Relaxed structures from a DFT study of Fe on B's site at the As core of the 30° Shockley partial in BAs (F-43m)

They can include metastable forms and reference structures, such as a clean host or a free molecule. Learned potentials proposed many of the starting structures, and made any amorphous part.

The defect in the dipole's cell (As288B287Fe, net moment 1 μB), relaxed in r2SCAN:
576
Lattice="18.0959 -16.6167 0.8433 17.1672 16.6167 -0.6945 0 0 13.5337" pbc="T T T"
As 10.552 7.951 -0.266
B 12.527 8.636 -0.167
B 24.224 8.612 -0.189
B 14.582 3.11 -0.058
As 14.527 5.18 -0.113
As 20.388 5.168 -0.088
B 16.482 5.866 -0.089
B 22.323 5.859 -0.13
As 16.46 7.937 -0.101
As 22.292 7.912 -0.135
B 18.415 8.624 -0.094
As 12.543 10.72 -0.146
As 18.414 10.695 -0.07
B 14.519 11.398 -0.082
B 20.364 11.382 -0.082
As 18.507 2.41 -0.019
B 20.44 3.103 -0.044
As 14.569 13.474 -0.015
As 20.398 13.454 -0.034
B 16.544 14.167 0.011
As 10.918 -0.37 0.143
B 12.81 0.344 0.072
B 18.593 0.34 0.066
B 10.963 -2.448 0.241
B 22.657 -2.406 0.223
Fe 9.01 -5.4 0.316
As 24.711 -5.852 0.378
As 9.073 -3.227 0.385
As 26.688 -3.016 0.422
B 26.683 -5.129 0.471
As 6.904 -5.97 0.606
B 5.172 -2.473 0.615
As 5.225 -0.37 0.744
B 28.708 -2.374 0.775
B 3.342 0.352 0.83
As 34.773 -0.355 0.973
B 32.858 0.353 1.019
As 3.545 2.436 1.008
B 5.55 3.114 1.083
As 28.854 -0.295 1.156
As 5.595 5.192 1.156
B 29.115 3.185 1.295
As 29.14 5.233 1.321
B 7.58 5.856 1.319
B 9.566 8.662 1.39
As 9.648 2.365 1.496
As 27.181 2.524 1.488
As 11.563 5.171 1.495
As 23.317 5.189 1.547
B 25.247 5.909 1.452
As 13.514 7.945 1.542
As 25.229 7.954 1.465
As 21.433 2.419 1.648
B 11.608 3.092 1.562
B 23.358 3.125 1.587
As 17.465 5.172 1.613
B 13.528 5.866 1.559
B 19.411 5.86 1.605
As 19.384 7.926 1.597
B 15.479 8.629 1.587
B 21.326 8.616 1.572
As 15.487 10.705 1.612
As 21.276 10.68 1.621
B 17.448 11.393 1.634
B 21.533 0.348 1.729
As 15.575 2.412 1.661
B 17.519 3.102 1.66
As 17.494 13.467 1.692
B 19.452 14.162 1.684
B 17.75 -13.473 1.844
As 8.089 -0.559 1.751
As 13.75 -0.36 1.799
As 19.601 -0.349 1.76
As 25.398 -0.293 1.754
B 9.905 0.311 1.804
B 15.68 0.341 1.768
As 15.792 -14.173 1.853
As 17.799 -11.402 1.904
B 19.761 -10.712 1.922
As 19.781 -8.637 1.946
B 15.868 -7.944 1.941
As 15.856 -5.876 1.926
B 17.802 -5.184 1.917
As 11.914 -3.14 1.941
As 17.755 -3.114 1.869
B 13.841 -2.432 1.88
B 19.699 -2.42 1.868
B 13.915 -10.698 1.955
As 13.922 -8.635 1.97
B 21.745 -7.949 1.99
As 21.74 -5.87 1.971
B 11.949 -5.205 1.978
B 23.702 -5.172 2.035
As 23.668 -3.092 1.965
B 25.621 -2.357 2.022
As 25.695 -8.66 2.138
B 10.019 -8 2.086
B 8.062 -2.564 2.086
As 10.027 -5.954 2.181
As 27.677 -5.854 2.208
B 27.168 0.571 2.174
B 6.02 -5.254 2.288
As 6.117 -3.201 2.262
B 29.663 -5.193 2.378
B 6.342 0.321 2.414
As 29.705 -3.112 2.451
B 31.709 -2.44 2.528
As 2.382 -0.36 2.505
B 0.465 0.35 2.552
As 31.905 -0.355 2.696
B 30.028 0.349 2.776
As 6.553 2.388 2.769
As 30.082 2.452 2.927
B 28.17 5.911 3.038
B 8.577 3.029 3.092
B 26.208 3.284 3.142
As 8.578 5.139 3.056
As 26.206 5.286 3.138
As 10.552 7.952 3.118
B 10.553 5.854 3.151
As 22.313 7.933 3.247
B 12.526 8.638 3.219
B 24.257 8.625 3.185
As 12.54 10.724 3.242
As 12.619 2.401 3.304
As 24.325 2.456 3.282
B 14.572 3.102 3.328
B 20.45 3.106 3.338
As 14.522 5.175 3.272
As 20.399 5.174 3.295
B 16.478 5.863 3.295
B 22.339 5.871 3.251
As 16.457 7.935 3.284
B 18.41 8.623 3.293
As 18.4 10.696 3.325
B 14.515 11.4 3.308
B 20.34 11.385 3.318
As 20.406 13.458 3.35
B 18.615 0.342 3.445
B 24.362 0.367 3.393
As 18.515 2.413 3.363
As 14.562 13.476 3.377
B 16.536 14.168 3.402
As 18.702 -14.176 3.524
B 20.678 -13.477 3.549
B 16.766 -2.423 3.548
As 16.683 -0.351 3.464
As 22.477 -0.337 3.459
B 12.741 0.332 3.477
B 14.849 -13.465 3.573
As 14.882 -11.396 3.625
As 20.734 -11.404 3.615
B 16.832 -10.707 3.606
As 16.845 -8.636 3.627
B 18.799 -7.946 3.633
As 18.788 -5.874 3.619
B 14.877 -5.189 3.618
B 20.742 -5.184 3.642
As 14.831 -3.121 3.573
As 20.697 -3.113 3.586
B 10.925 -2.46 3.637
B 22.643 -2.407 3.61
As 10.809 -0.394 3.551
B 22.71 -10.722 3.678
As 22.734 -8.639 3.698
B 12.945 -7.952 3.673
As 12.938 -5.891 3.662
As 11.008 -8.665 3.752
B 24.708 -7.951 3.795
As 24.714 -5.854 3.761
B 9.012 -5.238 3.829
As 9.012 -3.172 3.789
As 26.703 -3.031 3.799
As 7.069 -5.935 3.909
B 26.689 -5.136 3.852
B 5.197 -2.476 3.997
B 27.23 0.564 3.999
B 28.736 -2.392 4.137
As 5.337 -0.389 4.104
B 3.41 0.343 4.186
As 34.749 -0.355 4.383
As 28.987 -0.319 4.416
B 32.828 0.351 4.432
As 3.558 2.43 4.383
B 5.557 3.107 4.456
As 5.599 5.189 4.534
B 29.135 3.189 4.646
As 27.214 2.512 4.72
As 29.149 5.232 4.697
B 7.583 5.854 4.7
B 9.565 8.663 4.775
As 9.621 2.355 4.887
B 11.594 3.082 4.948
As 11.557 5.165 4.88
As 23.317 5.194 4.939
B 13.524 5.862 4.943
B 25.249 5.913 4.861
As 13.512 7.941 4.926
As 25.236 7.96 4.862
As 25.526 -0.28 5.013
As 15.579 2.412 5.041
As 21.43 2.421 5.04
B 17.521 3.104 5.042
B 23.354 3.129 4.977
As 17.468 5.174 4.995
B 19.415 5.863 4.986
As 19.389 7.93 4.978
B 15.477 8.627 4.971
B 21.335 8.618 4.951
As 15.485 10.702 4.999
As 21.324 10.679 4.977
B 17.443 11.391 5.022
B 15.69 0.341 5.137
B 21.514 0.349 5.138
As 17.497 13.465 5.074
B 19.457 14.163 5.065
As 15.786 -14.174 5.244
B 17.746 -13.473 5.233
As 13.766 -0.361 5.162
As 19.591 -0.349 5.163
B 9.796 0.3 5.242
As 17.798 -11.402 5.289
B 13.92 -10.697 5.334
B 19.76 -10.71 5.307
As 19.782 -8.635 5.329
B 15.87 -7.944 5.323
As 15.858 -5.877 5.31
B 17.803 -5.184 5.301
As 11.919 -3.145 5.317
As 17.755 -3.114 5.254
As 23.682 -3.08 5.342
B 13.844 -2.433 5.257
B 19.697 -2.42 5.254
As 13.925 -8.636 5.353
B 21.747 -7.946 5.373
As 21.746 -5.866 5.353
B 11.948 -5.212 5.357
B 23.71 -5.165 5.415
B 25.646 -2.344 5.385
As 25.695 -8.661 5.521
B 10.022 -7.985 5.451
As 10.015 -5.937 5.46
B 8.04 -2.562 5.545
As 27.673 -5.852 5.595
B 6.101 -5.261 5.623
As 6.111 -3.211 5.657
B 29.655 -5.187 5.768
As 29.692 -3.101 5.848
B 31.689 -2.433 5.921
As 8.032 -0.558 5.909
As 2.412 -0.361 5.867
B 6.23 0.336 5.854
B 0.496 0.351 5.917
As 31.807 -0.342 6.111
B 29.857 0.381 6.198
As 6.527 2.398 6.163
As 30.034 2.461 6.317
As 8.573 5.14 6.442
B 28.177 5.905 6.415
B 8.566 3.034 6.48
B 26.27 3.116 6.513
As 26.243 5.199 6.512
B 10.551 5.853 6.535
As 10.551 7.951 6.501
B 22.336 5.876 6.635
As 22.315 7.937 6.629
B 12.526 8.636 6.601
B 24.256 8.638 6.565
As 12.54 10.72 6.623
B 24.513 0.381 6.741
As 12.629 2.403 6.682
As 18.51 2.414 6.748
As 24.349 2.441 6.656
B 14.579 3.106 6.709
B 20.444 3.11 6.723
As 14.526 5.177 6.654
As 20.397 5.178 6.678
B 16.482 5.865 6.678
As 16.461 7.937 6.667
B 18.416 8.624 6.674
As 18.418 10.695 6.7
B 14.514 11.398 6.688
B 20.371 11.382 6.686
As 20.399 13.453 6.734
As 22.56 -0.336 6.82
B 12.801 0.333 6.839
B 18.595 0.342 6.832
As 14.568 13.474 6.753
B 16.543 14.168 6.78
As 18.712 -14.176 6.904
B 20.686 -13.478 6.928
B 16.762 -2.422 6.932
As 10.907 -0.386 6.913
As 16.666 -0.351 6.851
B 14.827 -13.472 6.96
As 14.876 -11.401 7.009
As 20.737 -11.405 6.996
B 16.829 -10.71 6.99
As 16.847 -8.638 7.009
B 18.802 -7.946 7.015
As 12.935 -5.89 7.039
As 18.798 -5.873 6.998
B 14.875 -5.189 6.998
B 20.75 -5.181 7.023
As 14.827 -3.12 6.956
As 20.706 -3.107 6.966
B 10.942 -2.471 7.014
B 22.658 -2.406 6.989
B 22.713 -10.726 7.06
As 11.002 -8.656 7.124
As 22.735 -8.64 7.081
B 12.945 -7.954 7.056
As 24.711 -5.853 7.145
B 24.707 -7.951 7.178
B 9.051 -5.302 7.157
B 26.682 -5.129 7.238
As 9.054 -3.282 7.158
As 26.688 -3.016 7.189
As 7.088 -5.936 7.28
B 5.174 -2.475 7.382
B 28.707 -2.374 7.542
As 5.225 -0.372 7.512
B 3.342 0.352 7.598
As 34.772 -0.355 7.741
B 32.857 0.353 7.786
As 3.545 2.435 7.775
As 28.854 -0.295 7.923
B 5.551 3.112 7.85
As 5.595 5.191 7.923
B 29.117 3.18 8.059
As 29.145 5.226 8.084
B 7.58 5.856 8.086
B 25.253 5.914 8.215
As 25.241 7.962 8.224
B 9.565 8.662 8.157
As 9.649 2.366 8.263
As 27.182 2.524 8.256
B 11.608 3.092 8.329
As 11.564 5.171 8.261
As 23.322 5.195 8.313
B 13.528 5.867 8.325
As 13.514 7.945 8.309
B 21.341 8.621 8.333
As 15.577 2.414 8.427
As 21.436 2.422 8.414
B 17.521 3.105 8.427
B 23.361 3.129 8.353
As 17.47 5.175 8.379
B 19.416 5.865 8.37
As 19.394 7.932 8.361
B 15.479 8.63 8.353
As 15.488 10.705 8.379
As 21.34 10.683 8.356
B 17.45 11.393 8.399
As 8.095 -0.562 8.511
As 19.604 -0.347 8.526
As 25.399 -0.293 8.521
B 15.681 0.343 8.534
B 21.535 0.351 8.495
As 17.495 13.467 8.459
B 19.454 14.162 8.451
As 15.792 -14.173 8.62
B 17.75 -13.473 8.611
As 17.76 -3.112 8.633
B 13.846 -2.43 8.644
B 19.702 -2.418 8.633
As 13.752 -0.359 8.565
B 9.906 0.314 8.571
As 17.799 -11.402 8.671
B 13.919 -10.701 8.719
B 19.762 -10.712 8.689
As 13.929 -8.64 8.733
As 19.782 -8.637 8.713
B 15.874 -7.945 8.703
As 15.877 -5.877 8.68
As 21.741 -5.87 8.738
B 11.96 -5.209 8.738
B 17.815 -5.183 8.676
As 11.921 -3.142 8.705
As 23.669 -3.091 8.732
B 10.027 -7.982 8.838
B 21.746 -7.949 8.756
As 10.025 -5.932 8.816
B 23.702 -5.172 8.802
B 8.072 -2.568 8.84
B 25.621 -2.356 8.789
As 25.694 -8.66 8.906
B 27.168 0.572 8.942
As 27.676 -5.854 8.976
B 6.121 -5.255 9.002
As 6.131 -3.202 9.026
B 29.661 -5.192 9.146
As 29.704 -3.112 9.219
B 6.346 0.316 9.18
B 31.708 -2.44 9.296
As 2.382 -0.361 9.272
B 0.464 0.35 9.319
As 31.904 -0.354 9.464
B 30.028 0.349 9.544
As 6.555 2.386 9.535
As 30.082 2.452 9.694
As 8.578 5.139 9.823
B 28.176 5.911 9.793
B 8.578 3.029 9.859
B 26.208 3.29 9.909
As 26.209 5.294 9.903
B 10.554 5.854 9.917
As 10.552 7.953 9.885
B 24.268 8.631 9.948
As 24.327 2.46 10.048
As 14.524 5.177 10.038
B 22.344 5.876 10.017
As 16.461 7.937 10.049
As 22.322 7.938 10.011
B 12.526 8.638 9.985
As 12.54 10.724 10.008
As 12.622 2.404 10.069
As 18.517 2.415 10.129
B 14.575 3.104 10.094
B 20.452 3.109 10.104
As 20.403 5.178 10.061
B 16.48 5.865 10.061
B 18.416 8.625 10.055
As 18.418 10.696 10.078
B 14.516 11.4 10.073
B 20.37 11.385 10.058
As 14.562 13.476 10.143
As 20.414 13.457 10.112
As 16.687 -0.348 10.23
As 22.478 -0.336 10.226
B 12.746 0.336 10.243
B 18.618 0.345 10.211
B 24.362 0.37 10.16
B 16.536 14.168 10.168
As 18.702 -14.176 10.292
B 14.849 -13.464 10.34
B 20.678 -13.477 10.317
As 14.841 -3.118 10.334
B 16.772 -2.419 10.312
As 10.814 -0.389 10.316
As 14.883 -11.396 10.393
As 20.733 -11.404 10.382
B 16.833 -10.706 10.373
B 22.71 -10.722 10.445
As 16.846 -8.636 10.394
B 12.958 -7.951 10.434
B 18.8 -7.946 10.4
As 12.994 -5.887 10.391
As 18.79 -5.874 10.385
B 14.912 -5.187 10.362
B 20.743 -5.184 10.409
As 20.697 -3.112 10.353
B 10.935 -2.453 10.398
B 22.643 -2.406 10.377
As 11.019 -8.667 10.494
As 22.733 -8.639 10.466
As 24.713 -5.854 10.528
B 9.048 -5.233 10.498
As 9.024 -3.169 10.543
B 24.707 -7.951 10.562
B 26.688 -5.136 10.619
As 26.702 -3.03 10.566
As 7.105 -5.931 10.671
B 5.205 -2.48 10.765
B 27.229 0.567 10.767
B 28.735 -2.39 10.904
As 5.339 -0.391 10.869
B 3.412 0.342 10.951
As 34.748 -0.355 11.15
As 3.558 2.429 11.149
As 28.987 -0.318 11.184
B 32.827 0.352 11.199
B 5.557 3.106 11.221
As 5.599 5.188 11.301
B 29.135 3.194 11.413
As 27.214 2.516 11.486
As 29.147 5.238 11.461
B 7.583 5.854 11.467
B 9.565 8.663 11.542
As 11.558 5.167 11.646
B 25.251 5.929 11.629
As 25.242 7.983 11.631
As 9.624 2.358 11.653
B 11.597 3.085 11.714
B 23.355 3.132 11.744
As 23.319 5.199 11.706
B 13.526 5.863 11.709
As 13.514 7.942 11.691
As 19.389 7.93 11.742
B 15.48 8.627 11.736
B 21.335 8.616 11.715
As 21.32 10.678 11.734
As 25.525 -0.278 11.78
As 15.581 2.415 11.807
As 21.431 2.422 11.807
B 17.523 3.106 11.808
As 17.469 5.175 11.761
B 19.415 5.863 11.752
As 15.491 10.702 11.76
B 17.453 11.391 11.78
As 17.5 13.465 11.838
B 19.46 14.161 11.828
As 13.773 -0.354 11.928
As 19.591 -0.348 11.93
B 15.694 0.345 11.903
B 21.515 0.35 11.905
As 15.785 -14.173 12.012
B 17.746 -13.473 12.001
As 17.755 -3.113 12.021
B 13.855 -2.425 12.019
B 19.697 -2.42 12.022
B 9.802 0.305 12.009
As 17.797 -11.401 12.057
B 13.92 -10.694 12.101
B 19.76 -10.71 12.074
As 13.926 -8.633 12.12
As 19.781 -8.634 12.097
B 15.871 -7.942 12.09
B 21.746 -7.946 12.141
As 10.167 -5.938 12.052
As 15.86 -5.875 12.075
As 21.744 -5.866 12.121
B 12.045 -5.202 12.064
B 17.804 -5.183 12.069
As 11.935 -3.137 12.074
As 23.682 -3.08 12.11
B 10.046 -7.99 12.196
B 23.708 -5.165 12.183
B 25.646 -2.343 12.152
As 25.695 -8.661 12.288
B 8.041 -2.547 12.291
As 27.673 -5.852 12.362
B 6.097 -5.257 12.385
As 6.119 -3.21 12.428
B 29.656 -5.186 12.534
As 29.692 -3.101 12.614
As 2.413 -0.362 12.632
B 6.229 0.34 12.618
B 31.689 -2.433 12.687
As 8.033 -0.548 12.665
B 0.496 0.35 12.684
As 31.806 -0.341 12.878
As 6.527 2.401 12.93
B 29.857 0.384 12.966
As 30.032 2.465 13.084
B 8.567 3.035 13.246
As 8.573 5.141 13.209
B 28.176 5.915 13.183
B 26.269 3.121 13.28
As 26.242 5.206 13.279
B 10.552 5.853 13.301
As 12.634 2.41 13.449
As 24.349 2.442 13.423
B 24.513 0.382 13.507
As 16.665 -0.353 13.619
As 22.56 -0.336 13.587
As 18.712 -14.176 13.67
B 14.826 -13.47 13.728
B 20.686 -13.479 13.694
As 14.825 -3.12 13.724
As 20.704 -3.107 13.734
B 16.76 -2.423 13.699
As 14.873 -11.399 13.777
As 20.737 -11.405 13.762
B 16.827 -10.708 13.758
B 22.713 -10.726 13.826
As 16.844 -8.636 13.779
As 22.735 -8.64 13.848
B 12.946 -7.95 13.824
B 18.799 -7.945 13.784
As 12.931 -5.888 13.804
As 18.791 -5.872 13.769
B 14.871 -5.19 13.768
B 20.746 -5.181 13.792
As 11.002 -8.643 13.891
B 24.707 -7.951 13.945
